Within r²SCAN, from the optical spectrum, LaMg12 (space group I4/mmm) is found to have a ħω_p (Drude) of 4.16 eV.
BiMnVO5 (space group P-1) was studied in r²SCAN+U, where its density equals 5.80 g cm⁻³ and its energy relative to competing phases equals -20 meV/atom.
Within r²SCAN+D4, HfCl (space group R-3m) is found to have an atomic volume of 22.1 Å^3/atom.
C-type GaP3O9 (space group Cc) was studied in DFT (r2SCAN), where its hydrostatic piezoelectric coefficient dh equals 0.258 pC/N, its maximum shear piezoelectric coefficient equals 0.8 pC/N and its maximum thickness-shear electromechanical coupling coefficient k² equals 0.0 %.
HfSe2S (space group P21/m) was studied in hybrid DFT (HSE06), where its theoretical smallest direct band-gap energy Eg,dir equals 1.47 eV.
Zr5Sn3 (space group P63/mcm) was studied in r²SCAN+rVV10, where its second-highest principal plasma energy divided by the highest equals 0.68, its fraction of incident solar radiation absorbed by a flat surface equals 48 %, its visible light transmission (VLT) at 10 nm film thickness equals 23 %, its plasmonic FOM (−Re ε/Im ε) at 633 nm equals 0.00, its reflectance at 633 nm equals 53 % and its difference in reflectivity between polarization directions at a wavelength of 633 nm equals 11 points.
Within DFT (r2SCAN), LaY3Sc4O12 (space group Pm) is found to have a net magnetic moment μ of 0.00 μB per atom.
Within DFT (r2SCAN), Ba4ZrTi3O12 (space group I4mm) is found to have a density of 6.06 g cm⁻³, an energy relative to competing phases of 7 meV/atom and an E_coh of 6.55 eV per atom.
Mg3MoO6 (space group R3) was studied in DFT (r2SCAN), where its lattice thermal conductivity κa at room temperature from r2SCAN BTE calculations equals 6.74 W m-1 K-1, its phonon thermal conductivity along b at room temperature from r²SCAN Boltzmann transport calculations equals 6.74 W m-1 K-1, its phonon thermal conductivity along the c axis at room temperature from r2SCAN Boltzmann transport calculations equals 6.13 W m-1 K-1, its phonon MFP at 50% of cumulative κL at room temperature from the Boltzmann transport equation with r2SCAN equals 36.9 nm, its isotopically pure average lattice thermal conductivity at room temperature (r2SCAN, BTE) equals 6.63 W m-1 K-1 and its proportion of heat-carrying phonon scattering due to four-phonon interactions in an r2SCAN BTE calculation at room temperature equals 4.4 %.
Within HSE06, on the structure from r²SCAN+U, of the electrons alone, at long wavelengths, Li4CoF7 (space group F-43m) is found to have a linear birefringence of 0.013 and a real part of the refractive index of 1.406.
Li8CeO6 (space group R-3) was studied in a photodiode's simulation (drift-diffusion, with HSE06's gap and AMSET on r²SCAN's bands), where its PD bandwidth equals 0.00 GHz, its bandwidth × quantum efficiency equals 0.00 GHz, its saturation current density J_sat equals 0.71 A/cm² and its quantum efficiency under 248 nm illumination equals 89 %.
Within DFT (r2SCAN), the (210) surface plane of NiPtSi2 (space group P21/m) (spin polarization neglected) is found to have a workfunction of 5.17 eV.
Within r²SCAN+rVV10, InSiS3 (space group R-3) is found to have a bulk elastic modulus of 37 GPa.
Ti5Si3C (space group P63/mcm) was studied in DFT (r2SCAN), where its density equals 4.50 g cm⁻³, its energy relative to competing phases equals -9 meV/atom, its E_coh equals 5.88 eV per atom and its electronic density of states at the Fermi level N(EF) equals 0.57 per eV per atom.
Within r²SCAN+rVV10, Rb2As3 (space group Fmmm) is found to have a bulk elastic modulus of 16 GPa.
ZnTe (space group F-43m) was studied in r²SCAN with the gap of HSE06, with independent particles, where its maximum principal index of refraction at λ = 1550 nm equals 2.75.
Ta2ReB2 (space group P4/mbm) was studied in DFT (r2SCAN), where its modulus of rigidity (G) equals 219 GPa and its tensile modulus equals 534 GPa.
Nb2S9 (space group P-1) was studied in r²SCAN+rVV10, where its density equals 3.20 g cm⁻³, its energy relative to competing phases equals 26 meV/atom and its E_coh equals 4.43 eV per atom.
Ti2S (space group Pnnm) (wavelength: 633, thickness: 10) was studied in DFT (PBEsol), where its CIELAB a* − b* equals -1.5.
Within the Boltzmann equation for a metal (on r²SCAN's electron-phonon coupling, with PBEsol's spin-orbit correction), NiSb2 (space group Pnnm) is found to have a 300 K mean free path of conduction electrons of 11.8 nm, a resistivity due to electron-phonon scattering at room temperature of 15.15 μΩ-cm, a r2SCAN resistivity of a square wire of width 8 nm at room temperature, including any spin-orbit correction of 27.1 μΩ-cm, a Drude relaxation time at room temperature (r2SCAN, with any spin-orbit correction) of 15.1 fs, a maximum-to-minimum directional resistivity ratio from r2SCAN with any spin-orbit coupling correction of 1.29 and a lowest principal value of ρe-ph at room temperature from r2SCAN with any correction for spin-orbit interaction of 13.06 μΩ-cm.
Within DFT (r2SCAN), Cu2SiTe3 (space group Cc) is found to have a net magnetic moment μ of 0.00 μB per atom.
The (100) surface plane of LiInSn2Se6 (space group Cc) was studied in DFT (r2SCAN), where its γ_surf equals 0.28 J/m^2.
Within the Boltzmann equation for a metal (r²SCAN, scaled by Ziman's formula, with PBEsol's spin-orbit correction), TaMo (space group Cmmm) is found to have a phonon contribution to the resistivity at 77 K from Ziman's formula with the r2SCAN functional and any spin-orbit coupling (SOC) correction of 1.01 μΩ-cm.
The (100) surface plane of Ga2TeSe2 (space group Cc) was studied in DFT (r2SCAN), where its γ_surf equals 0.40 J/m^2.
FeAlSi (space group Cmce) was studied in DFT (r2SCAN), where its bulk elastic modulus equals 111 GPa.
delta-SrSiO3 was studied in Boltzmann equation in r²SCAN, where its proportion of κL due to wave-like phonon tunnelling at room temperature (Boltzmann equation, r2SCAN) equals 12.87 %, its ratio of maximum to minimum directional lattice thermal conductivity at room temperature from the Boltzmann transport equation with the r2SCAN functional equals 1.71, its smallest principal value of the lattice thermal conductivity tensor at room temperature calculated with the r²SCAN functional equals 1.84 W m-1 K-1, its mean phonon Γ/ω at room temperature (r2SCAN BTE) equals 2.16 % and its directionally averaged lattice thermal conductivity κL at room temperature from the r2SCAN phonon BTE equals 2.43 W m-1 K-1.
Within PBEsol, with HSE06's band energies, Rb5ErO4 (space group Pmmn) is found to have an acoustic-mode share of the resistance to electron transport, to the nearest 5 percent of 0.00 %, an electron momentum scattering time of 9 fs, an electron mobility μe along the most favorable axis, from full electron–phonon matrix elements of 36 cm²/(V s), a thermopower magnitude at an electron density of 10¹⁸ cm⁻³ from the same model of 360 uV/K, an electron density-of-states effective mass (HSE06) of 0.45 m_e and a weighted electron mobility μ(m*_DOS/me)^(3/2) of 10 cm²/(V s).
Within DFT (r2SCAN), BaLa3Se4 (space group R-3m) is found to have an electrical resistivity at 300 K of 38.0 μΩ-cm.
Within DFT (r2SCAN), the (100) surface plane of SrPd2Ga2 (space group P4/nmm) is found to have a workfunction of 3.67 eV.
Within DFT (r2SCAN), the (11-23) surface plane of YRh3 (space group P63/mmc) is found to have a γ_surf of 2.09 J/m^2.
Within AMSET without the carriers' screening of phonons (r²SCAN's bands fitted to HSE06's, with spin-orbit coupling), Zn2TeS (space group I-42d) (temperature: 600, bands: hse06, carriers: holes, doping: 19) is found to have a μp at 600 K from AMSET of 13 cm²/(V s), a second-best-axis μp at 600 K computed with AMSET of 11 cm²/(V s), a POP share of the total hole scattering rate at 600 K (pure crystal) of 96 %, a Fröhlich scattering rate for holes in the pristine material at 600 K of 148.9 per ps, an AMSET carrier mobility at a p-type doping level of 10¹⁹ cm⁻³ and T = 600 K of 11 cm²/(V s) and a σ (p = 10¹⁹ cm⁻³, 600 K, AMSET) of 17 S/cm.
rhombohedral Lu6MoO12 (space group R-3) (temperature: 300) was studied in derived from AMSET without the carriers' screening of phonons (r²SCAN's bands fitted to HSE06's, with spin-orbit coupling), and from the phonons' Boltzmann equation (r²SCAN), where its peak n-type ZT at 900 K with the lattice thermal conductivity scaled from 300 K equals 0.0264.